DFT results

Au2Cu3Pt (space group No. 12) by rev-vdW-DF2 → average DOS within approximately ±0.4 eV of the Fermi level 0.315 states/eV per atom
MgCdTe2 (space group C2/m), neutral Cd-on-Te antisite (next to 2 Cd and 4 Mg), 48-atom cell by DFT-r2SCAN → mean outward displacement of first-shell atoms from the defect site 0.262 angstrom, maximum change in position of a host atom 0.307 angstrom
AlGaInN3 (space group No. 9) by MACE-MPA-0+D3(BJ) (machine-learned potential) → ΔHf -0.72 eV/atom
SSe3Te2Zr3 (space group No. 156), Nb dopant on a Zr site (NbZr) (site 3 of 3), substitution level 1/12 by rev-vdW-DF2 → average DOS within approximately ±0.4 eV of the Fermi level 0.342 states/eV per atom
In2S3 (indium sulfide) (space group No. 55) by r2SCAN+D3(BJ) → lattice parameter along the a axis 9.561 angstrom, lattice constant b 13.19 angstrom, unit-cell edge length c 3.798 angstrom, density 4.518 g/cm³, average distance from each atom to its closest neighbor 2.494 angstrom, mean interlayer distance 4.780 angstrom [measured: In2S3 (I41/amd): density = 4.63 g/cm³]
Ir2S3 (space group Pbcn), Pt substituting for Ir, 1 in 16 by r2SCAN+rVV10 → substitution energy E_sub 1.03 eV
W (tungsten), substitutional Pd impurity (PdW), substitution level 1/32 by MACE-MPA-0 (machine-learned potential) → substitution energy E_sub 1.23 eV
BrClO6Tl2 (space group No. 160) by DFT-HSE06 → ΔHf -0.18 eV/atom
HInKSb (space group No. 160), (11-20) surface plane, 6.8 Å thin film by DFT-HSE06 → conduction band minimum below the vacuum level 3.10 eV
CuNiPd6 (space group No. 123), Fe dopant on a Ni site (FeNi), substitution level 1/4 by r2SCAN+rVV10 (remark: doubtful: it includes the strain energy of another functional's geometry) → substitution energy E_sub -0.83 eV
InSbTe2 (space group P21/m), sheet, 2 layers by r2SCAN+rVV10 → computed band gap 0.00 eV
GaSr3Zn3 (space group No. 2), (001) surface plane, 14.6 Å thin film by DFT-r2SCAN (remark: doubtful: the cell's symmetry or starting geometry may have kept it from a lower structure) → work function 3.40 eV